Computed values

Within PBEsol, HfO2: polar orthorhombic HfO2 with 3 O removed, in charge state +2, structure fbdd38 is found to have an energy from the start of -0.36 eV.